With HLE16, we obtain for Bi6TeO12 [R-3] a mean electron effective mass of 1.56 m_e.

With HLE17, we obtain for Ca2AlTaO6 [Fm-3m] (lattice fixed to that of Sr2AlTaO6) a mean electron effective mass of 1.07 m_e.

With TASK, we obtain for Al4B3Sb7 [Imm2] (remark: doubtful) a mean electron effective mass of 0.20 m_e.

Calculations on SiO2 [P6322] (-3% [1-100] uniaxial strain) with HSE (remark: doubtful: the cells may differ in a second way, such as a distortion that only some of them made, so their differences needn't come from the stated change) yield a mean electron effective mass of 0.56 m_e. When SiO2 (amorphous) is measured, the electron mass is 0.5 m_e (film, tunnelling effective mass, thermally grown thin oxide, Fowler-Nordheim tunnelling).

Calculations on C6H7NTe3 [P21/m] with r2SCAN+D3(BJ) (remark: doubtful: the gap is so narrow that the bands may be inverted) yield a mean electron effective mass of 1.93 m_e.

Calculations on C22H14N2 [P21/c] with TASK yield a mean electron effective mass of 1.83 m_e.

Calculations on CsCaBi [P4/nmm] (at 3 GPa) with GLLB-SC yield a mean electron effective mass of 0.20 m_e.

Calculations on K2NaGeOF5 [I4mm] ((110)-plane biaxial strain: +0.75%) with GGA-PBEsol yield a mean electron effective mass of 0.57 m_e.

Calculations on MgAg2ZrSe4 [I-4] (on the lattice of MgAg2TiSe4) with r²SCAN yield a mean electron effective mass of 0.71 m_e.

With r²SCAN, we obtain for BaSrZnBi2 [Cmc21] (remark: doubtful: the gap is so narrow that the bands may be inverted) a mean electron effective mass of 0.08 m_e.

With AM05, we obtain for Cs3ReO4 [Imm2] (remark: doubtful) a mean electron effective mass of 1.75 m_e.

Calculations on ordered BeSiP1.5Sb0.5 [C2] with HSE yield a mean electron effective mass of 0.28 m_e.